Calculated properties

| formula | space group | theory | result |
|---|---|---|---|
| MoO(SO4) | No. 85 | r2SCAN meta-GGA | bulk modulus 95 GPa |
| (331) Rh2ZnAl surface | No. 225 | r2SCAN meta-GGA | work function Φ 4.6 eV |